Simulation summary

Task: estimate the r2SCAN result for the (100) surface of V2Ru3Si (Cmmm, orthorhombic).
Answer: γ_surf 2.41 J/m2

Task: estimate the r2SCAN result for the (100) surface of BaAl4Se7 (Pmn21).
Answer: γ_surf 0.48 J/m2

Task: estimate the PBEsol result for the (311) surface of W7Mo24Pt (Fm-3m, cubic).
Answer: γ_surf 3.43 J/m2

Task: estimate the r2SCAN result for the (31-1) surface of Hf2CuGe2 (C2/m, monoclinic).
Answer: γ_surf 1.62 J/m2